Computed values

At the r2SCAN level, oxygen vacancy with incorporated sulfur near the interface between amorphous HfO2 and the amorphous InGa3Zn2O8 beneath it (a-HfO2 side of interface 1, d = 0.2 Å) (remark: one site in one model; a metastable level in HSE06; the glass itself may hold the carrier; the passivant doesn't stay bonded at the defect; the defect moves or rebonds away from this site; includes a wider rearrangement of the stack; the same calculation in HSE06 missed its lab check) shows a +5/+4 trap level above the valence band edge of amorphous InGa3Zn2O8 of 1.03 eV.
According to TASK, N on O's site near the interface of amorphous Al2O3 on amorphous InGa3Zn2O8 (2.5 Å into the amorphous InGa3Zn2O8 from interface 1) (remark: one site in one model; a metastable level in HSE06; the glass itself may hold the carrier; includes a wider rearrangement of the stack; an unsure charge correction; the same calculation in HSE06 missed its lab check) has a +5/+4 trap level above the valence band edge of amorphous InGa3Zn2O8 of 2.40 eV and a +4/+3 trap level above the valence band edge of amorphous InGa3Zn2O8 of 0.51 eV.